At the PBE level, TiCo6Si2Ge4 (space group P-6m2) shows an atomic volume of 12.6 A^3/atom.
According to AM05, a 2D slab of WSSe (remark: doubtful) has an ionization potential of 5.77 eV.
According to PET-OMAD-S (machine-learned potential), Cu2HfP2 (space group P-3m1) has an atomic volume of 14.9 A^3/atom.
According to PBE, CsInF3 (space group Fm-3m) (remark: doubtful: it includes the strain energy of another functional's geometry) has a ΔE_f of -2.46 eV per atom.